Computed values

## oxygen-doped wurtzite Al0.75Sc0.25N (6.25% of the anion sites) with 2.08% compensating cation vacancies, (0001) film, -3% biaxial strain, one Al35Sc12N45O3 SQS, single-domain
LDA results
remark: not checked against measurements
piezoelectric coefficient e33: 1.47 C m⁻²
piezoelectric coefficient e31: -0.81 C m⁻²
piezoelectric coefficient e15: -0.51 C m⁻²
piezoelectric stress constant e31,f of a clamped thin film: -1.44 C m⁻²

## Cl/Si(100)-(2×1) (two Cl per dimer, one on each atom), recoil ejection of Cl from the surface, outermost Cl atom with 1 Cl-Si bond to the surface, recoil along the outward surface normal, 1.18 nm² cell, 0 K
r2SCAN results
remark: on a coarse k-mesh that may miss the band edges
computed band-gap energy of the slab before the impulse is applied: 1.54 eV

## MoPt2-type WPt2, r2SCAN-relaxed structure, a < b < c
r²SCAN + spin-orbit coupling + Boltzmann transport with a constant mean free path results
remark: the same calculation in r2SCAN missed its lab check; so anisotropic that a polycrystal's value can lie far from the mean
apparent charge-carrier density from the modulus of the mean Hall constant at 295 K: 4.04 ×10²² cm⁻³
Hall mobility per nm of mean free path at 295 K: 1.65 cm² V⁻¹ s⁻¹

## dissociative attachment process e + GeClI → I + GeCl⁻ in the gas phase
CCSD(T)//ωB97X-D3(BJ) results
remark: not checked against measurements
thermochemical threshold Eth(0 K): 1.39 eV

## N on O's site in amorphous In-Ga-Zn oxide (In:Ga:Zn = 4:2:3), at an O site originally bonded to Ga at 1.80 Å, Zn at 1.89 Å, In at 2.14 Å
DD-PBE0 results
remark: a learned potential made the glass; not checked against measurements, and a related check on crystals missed; a single hole may be bound too weakly; one site in one model
Ec − ε(0/+1): 1.13 eV
Ec − ε(−1/0): 1.41 eV
ε(0/+1) − Ev: 1.96 eV
ε(−1/0) − Ev: 1.68 eV

## amorphous In-Ga-Zn-O (In:Ga:Zn = 2:3:1), Zn atom (bonded to 4 O; 3.13 Å from the defect) at interstitial H (charge -1; as a hydroxyl; nearest metals Ga at 2.4 Å, In at 2.6 Å, Ga at 2.6 Å, In at 3.0 Å and Zn at 3.1 Å)
LAK on r²SCAN geometries results
remark: such values missed their lab check; a learned potential made the glass; metals trap two of the electrons, and in HSE06 such forms are almost never as stable as charge +1
⁶⁷Zn quadrupolar coupling constant C_Q: 13.1 MHz

## formation of [Cr(H3SiO4)(H2O)5]²⁺ from [Cr(H2O)6]³⁺ and H3SiO4⁻ in aqueous solution with release of H2O, ligand, in any protonation state: silicate
LC-ωPBE-D3(BJ)/SMD//B3LYP-D4 with no outer waters results
remark: the same calculation in ωB97M-V/SMD missed its lab check; the method's mean absolute error on like measurements is 8.8 log units
binding constant expressed as log10 K at 25 °C: 20.8

## a-Si3N4 surface bearing 4.3 NH2 groups and 4.3 NH groups per nm², reaction N-H* + MoCl5 → N-MoCl4* + HCl at a full inhibitor layer of trichloro(propyl)silane (bound by Si(nPr)Cl3 + H* → SiC3H7Cl2* + HCl; 2.6 per nm²), less one molecule per cell,, lateral cell area 1.16 nm², under 10 Pa of gas
transition-state theory on rev-vdW-DF2//r²SCAN+rVV10 results
remark: not checked against measurements; from a constrained structure, not a true saddle; its edge-sharing tetrahedra may be unusually reactive; one patch of a glass that a learned potential made; the slab has a lower form; with estimated vibrations
Arrhenius activation energy of the surface reaction starting from the adsorbed state at 400 °C: 1.18 eV
log10[k(400 °C)/s⁻¹] for the adsorbed precursor state reacting: 4.4
log10 of the reactive uptake coefficient at 400 °C: -11.0

## wurtzite Al0.67Sc0.33N with Lu on 12.5% of the cation sites, stress-free, one quasi-random Al26Sc16Lu6N48 cell, uniform polarization reversal through the layered hexagonal structure
PBEsol results
remark: the same calculation in r2SCAN+rVV10 missed its lab check; real films switch at far lower fields
forward intrinsic coercive field (maximum-slope estimate from the switching path): 6.8 MV/cm
intrinsic coercive field from the maximum slope of the switching path, backward: 6.5 MV/cm

## Co (cobalt) (P6_3/mmc, No. 194), unsupported Ø 1.05 nm nanowire with [0001] axial orientation, made, 33 atoms per period
RPBE on rescaled PBEsol geometries results
remark: not checked against measurements
per-atom excess energy E_exc vs. bulk (0 K): 0.581 eV atom⁻¹
excess energy per unit nominal surface area at 0 K: 2.24 J/m^2

## co-substituted antipolar Pbca-Hf0.5Zr0.5O2 with V at a cation fraction of 12.5% and N at an anion fraction of 6.25%, unstressed, disorder represented by a single Hf14Zr14V4O60N4 quasirandom cell
r²SCAN+rVV10 results
average effective coordination number of V: 3.6
mean bond length of vanadium atoms: 1.846 Å
average effective coordination number of Hf: 6.8
mean bond length of hafnium atoms: 2.130 Å
average effective coordination number of Zr: 6.8
mean bond length of zirconium atoms: 2.144 Å

## BN (boron nitride) (F-43m, No. 216), Fe-for-B substitution, N_defect = 1e20 cm^-3, charge state +1, free-carrier scattering omitted
PBEsol (partly with r²SCAN force constants) + T-matrix and Boltzmann transport results
remark: the same calculation in r2SCAN missed its lab check on dopants that give free carriers; the defect's scattering is probably a little low; from a small supercell, whose images affect the defect strongly
phonon thermal conductivity at 300 K with defect-induced force-constant changes but no mass difference: 544 W m⁻¹ K⁻¹